Calculated properties

[DFT (PBEsol)] ordered In₀.₆Ga₀.₄N in Cm, No. 8, aluminum incorporated on the indium sublattice (site 1 of 3), on 1 of 9 sublattice sites: unit cell dimension a = 11.17 Å, b-axis length = 3.346 Å, c-axis length = 8.222 Å, average distance from the dopant site to its 4 nearest neighbors = 1.918 Å, ΔV/V (per-atom volumes) = -2.590 %
[DFT-LDA] Al5P3As2 in I-4m2: computed width of the largest electronic gap close to E_F = 1.336 eV, computed energy separation between the highest filled and lowest empty states = 1.336 eV